Computed values

crystal	space group	system	functional	remark	result
InP (indium phosphide)	F-43m	Si substituting for In at the In-core 60° perfect dislocation, Burgers vector 1/2⟨110⟩, line along ⟨110⟩, glide plane (111), core structure: glide set, with a 5/7 ring and a single period, one defect per 16.7 Å of line	HSE06 on r²SCAN geometries	the same calculation in r2SCAN missed its lab check in Si; includes the potential of a charged line, which depends on the cell	defect–dislocation interaction energy, attraction counted as positive, Fermi energy 0.24 eV above the valence band edge 0.65 eV; defect–dislocation interaction energy, attraction counted as positive, Fermi energy 1.2 eV above the valence band edge 0.81 eV
SiC (silicon carbide)	P6_3mc	boron interstitial at the 30-degree Si-core basal-plane Shockley partial, 4H polytype, Burgers vector 1/3⟨1-100⟩, line along ⟨11-20⟩, glide plane (0001), core structure: glide set, with its core atoms paired along the line, one defect per 12.3 Å of line	dielectric-dependent r²SCAN hybrid on r²SCAN geometries	the same calculation in r2SCAN missed its lab check in Si	segregation energy to the dislocation for charge state +1, sign chosen so that positive means attraction 2.49 eV
AlN (aluminum nitride)	P6_3mc	Na_i at the ⟨c⟩ screw threading dislocation core, pure screw, b = [0001] along its own line, minimum-energy core found, single defect in a cell 10.0 Å long along the line	r2SCAN	this method missed its lab check in Si; the core shifts or is rebuilt, so it depends on the defects' spacing	defect–dislocation interaction energy, attraction counted as positive, Fermi energy 1.18 eV above the valence band edge 3.72 eV; defect–dislocation interaction energy, attraction counted as positive, Fermi energy 3.33 eV above the valence band edge 6.06 eV
Ta (tantalum)	Im-3m	mixed 1/2⟨111⟩ dislocation (character angle 71°) with an S interstitial, b = 1/2⟨111⟩, line direction ⟨111⟩, slip plane (110), defect spacing of 8.5 Å along the line	r²SCAN on PBEsol geometries	this method missed its lab check	binding energy to the dislocation (positive = attractive) 1.44 eV
GaAs	F-43m	Se on As's site at the As core of the 30° Shockley partial, Burgers vector 1/6⟨112⟩, line along ⟨110⟩, glide plane (111), core structure: glide set, with its core atoms paired along the line, one defect per 16.0 Å of line	dielectric-dependent r²SCAN hybrid on r²SCAN geometries	the same calculation in r2SCAN missed its lab check in Si; includes the potential of a charged line, which depends on the cell	defect–dislocation binding energy at midgap EF, q = -1 at the core and q = +1 in the bulk, positive for attraction 0.72 eV
GaSb (gallium antimonide)	F-43m	silicon on the gallium sublattice at the Ga-core 90° Shockley partial dislocation, Burgers vector 1/6⟨112⟩, line along ⟨110⟩, glide plane (111), core structure: glide set, with the double-period reconstruction, one defect per 17.3 Å of line	HSE06 on r²SCAN geometries	the same calculation in r2SCAN missed its lab check in Si; includes the potential of a charged line, which depends on the cell; an electronic state is unsure	segregation energy to the dislocation for charge state +1, sign chosen so that positive means attraction 0.58 eV
Si	Fd-3m	interstitial Ga at the 90° Shockley partial, Burgers vector 1/6⟨112⟩, line along ⟨110⟩, glide plane (111), core structure: glide set, with the single-period reconstruction, one defect per 15.4 Å of line	r2SCAN	this method missed its lab check; the clean core has a lower form, which was corrected for	defect–dislocation interaction energy, attraction counted as positive, Fermi energy 0.08 eV above the valence band edge 0.90 eV; defect–dislocation interaction energy, attraction counted as positive, Fermi energy 0.59 eV above the valence band edge 1.30 eV
GaP (gallium phosphide)	F-43m	sulfur on the phosphorus sublattice at the P-core 30° Shockley partial dislocation, Burgers vector 1/6⟨112⟩, line along ⟨110⟩, glide plane (111), core structure: glide set, with its core atoms paired along the line, one defect per 15.4 Å of line	r2SCAN	this method missed its lab check in Si; includes the potential of a charged line, which depends on the cell	defect–dislocation interaction energy, attraction counted as positive, Fermi energy 0.29 eV above the valence band edge -0.02 eV; defect–dislocation interaction energy, attraction counted as positive, Fermi energy 1 eV above the valence band edge 1.33 eV
AlSb	F-43m	C on Sb's site at the Sb core of the 30° Shockley partial, Burgers vector 1/6⟨112⟩, line along ⟨110⟩, glide plane (111), core structure: glide set, with its core atoms paired along the line, one defect per 17.5 Å of line	r2SCAN	this method missed its lab check in Si; includes the potential of a charged line, which depends on the cell	segregation energy to the dislocation for charge state -1, sign chosen so that positive means attraction 0.73 eV
Ge (germanium)	Fd-3m	interstitial silver atom at a 30° Shockley partial dislocation, Burgers vector 1/6⟨112⟩, line along ⟨110⟩, glide plane (111), core structure: glide set, with its core atoms paired along the line, one defect per 16.1 Å of line	HSE06 on r²SCAN geometries	the same calculation in r2SCAN missed its lab check in Si; an electronic state is unsure	defect–dislocation interaction energy, attraction counted as positive, Fermi energy 0.11 eV above the valence band edge 1.12 eV; defect–dislocation interaction energy, attraction counted as positive, Fermi energy 0.61 eV above the valence band edge 1.12 eV
ZnO (zinc oxide)	P6_3mc	Zn-site Cd at an a-type TED, Burgers vector 1/3⟨11-20⟩, line along [0001], glide plane (1-100), core structure: 8 ring, one defect per 10.4 Å of line	dielectric-dependent r²SCAN hybrid on r²SCAN geometries	the same calculation in r2SCAN missed its lab check in Si	segregation energy to the dislocation for charge state 0, sign chosen so that positive means attraction 0.94 eV
BAs (boron arsenide)	F-43m	interstitial lithium at the 30° Shockley partial with an arsenic core, Burgers vector 1/6⟨112⟩, line along ⟨110⟩, glide plane (111), core structure: glide set, with its core atoms paired along the line, one defect per 13.5 Å of line	r2SCAN	this method missed its lab check in Si; the core shifts or is rebuilt, so it depends on the defects' spacing; the clean dislocation would itself be charged; includes the potential of a charged line, which depends on the cell	defect–dislocation binding energy at midgap EF, q = -1 at the core and q = +1 in the bulk, positive for attraction 1.13 eV
Pt (platinum)	Fm-3m	Pt-site Sn impurity at the 60° dislocation (b = 1/2⟨110⟩), b = 1/2⟨110⟩, line direction ⟨110⟩, slip plane (111), defect spacing of 8.3 Å along the line	PBEsol	the same calculation in r2SCAN missed its lab check in other metals	binding energy to the dislocation (positive = attractive) 0.53 eV